Simulation summary

compound, space group, system, functional, remark, result
Hf5C4N, "I4/m, No. 87", "(0 0 1) surface, thickness t = 6.9 Å", r2SCAN, -, γ_surf 1.9 J/m^2
TaNb8, I4/mmm, -, SevenNet-l3i5 (machine-learned potential), without LO-TO splitting, highest-frequency Γ mode without LO–TO splitting 191 cm-1
SrGeF6, "Fm-3m, No. 225", "(1 1 0) surface, thickness t = 8.9 Å", r2SCAN, -, E_vac − E_CBM 2.6 eV
Rh4Co, "I4/m, No. 87", -, HSE06, -, "near-Fermi-level density of states (DOS, window half-width ≈ 0.4 eV) 0.655 states/eV per atom; spin polarization around the Fermi energy 7.34 %; largest single-site spin moment (m_max) 2.486 Bohr magnetons"
VB3, C2/m, -, r2SCAN+D3(BJ)-ATM, -, "near-Fermi-level density of states (DOS, window half-width ≈ 0.4 eV) 0.171 states/eV per atom"
RuRhPt6, "P4/mmm, No. 123", "neutral Rh-site vacancy, 32-atom cell, μi = μi(pure element)", PET-OMAD-S (machine-learned potential), -, E_form 0.9 eV
La3Pt3Ge, "P-1, No. 2", "neutral La-site vacancy (15-fold site), 28-atom cell, μi = μi(pure element)", r2SCAN+rVV10, -, E_form 3.9 eV
SrFe2OS2, "Pmmn, No. 59", "Ga substituting for Fe, 12.5% Ga-doped", MGGAC, not the ground state, "near-Fermi-level density of states (DOS, window half-width ≈ 0.4 eV) 0.236 states/eV per atom; spin polarization around the Fermi energy -99.99 %; net magnetic moment of the simulation cell (spin only) 27 Bohr magnetons; largest single-site spin moment (m_max) 3.519 Bohr magnetons"